compound  space group  case  theory  remark  result
HfTaAl2  P4/mmm  -  DFT-LDA  doubtful  mean Fermi velocity 5.165 10⁵ m/s
Sr$_{2}$NiCu  R3m, no. 160  on the lattice of Sr2AuCu  GGA-PBEsol  doubtful  mean Fermi velocity 3.645 10⁵ m/s; Drude plasma energy (along c) 3.399 eV; resistivity times mean free path, ρλ (along c) 22.38 10⁻¹⁶ Ω m²
PdV  Pm$\bar{3}$m, no. 221  -  vdW-DF2  doubtful  mean Fermi velocity 3.027 10⁵ m/s; spin polarisation near the Fermi level 46.44 %
AuInPd$_{2}$  P4/mmm, no. 123  -  HSE  doubtful  mean Fermi velocity 8.272 10⁵ m/s